Computed values

| Formula | Theory | Remark | Result |
|---|---|---|---|
| Rh3Se8 on AlN(000-1) | r2SCAN | - | interface energy 2.05 J/m² |
| I-42d CuInTe2(110) on F-43m CdSe(110) | r2SCAN+rVV10 with HSE06 band edges | this method missed its lab check | conduction offset (film less substrate) 0.47 eV |
| LaS(100) [Fm-3m] deposited on Mg2Sn(111) [Fm-3m] | r2SCAN+rVV10 | this method failed a lab check: work of separation | work of separation 0.98 J/m² |
| Fe4N(100) [Pm-3m] deposited on Ba3GeO(010) [Pnma] | r2SCAN+rVV10 | this method failed a lab check: work of separation | work of separation 1.29 J/m² |
| Cm AlGa3N4(010) [wurtzite (11-20)] on Cmcm Ta3N5(110) | r2SCAN+rVV10 with HSE06 band edges | - | valence offset (film less substrate) -0.07 eV; conduction offset (film less substrate) 1.42 eV |
| Ge2As2Te5(0001) [P-3m1] deposited on Ag2BaGeS4(100) [I-42m] | r2SCAN+rVV10 | - | work of separation 0.29 J/m²; shortest distance across 3.41 Å; interface dipole -0.15 eV |
| TiW(110) [Fd-3m] [bcc (110)] deposited on Ra(110) [Im-3m] | r2SCAN+rVV10 | - | work of separation 1.60 J/m²; shortest distance across 3.21 Å; contact potential 2.30 eV |
| Sr2NBr(0001) [R-3m] deposited on CdTe(110) [F-43m] | r2SCAN+rVV10 | - | work of separation 0.32 J/m²; shortest distance across 2.81 Å; interface dipole 0.27 eV |
| Ga2AsSb(001)–Ti2Pd3 interface | r2SCAN | - | interface energy 0.35 J/m² |
| TaIr3(111) [Pm-3m] deposited on Cr2AlC(0001) [P63/mmc] | r2SCAN+rVV10 | - | work of separation 6.39 J/m²; shortest distance across 2.61 Å; contact potential 0.61 eV |
| Si(110)–Ni3Si interface, with Ti segregation | r2SCAN | - | interface energy 0.23 J/m² |
| CaCl2(100) [Pnnm]/CsPbF3(100) [Pm-3m] | r2SCAN+rVV10 with HSE06 band edges | - | valence offset (film less substrate) -4.82 eV |
| F-43m BP(110) on F-43m CdSe(110) | r2SCAN+rVV10 | - | work of separation 0.65 J/m²; shortest distance across 2.06 Å; interface dipole 0.06 eV |
| ReSi on Si(111), with segregated Se | r2SCAN with HSE06 band edges | this method failed its lab check | electron barrier 0.19 eV; hole barrier 0.93 eV |
| SiGe(110)–YIr interface | r2SCAN | - | interface energy 0.13 J/m² |
| CdS(110) [F-43m]/InGaP2(112) [P-4m2] [zincblende (110)], fit 2 | r2SCAN+rVV10 | not checked against measurements | valence offset (film less substrate) -0.86 eV; conduction offset (film less substrate) -0.73 eV |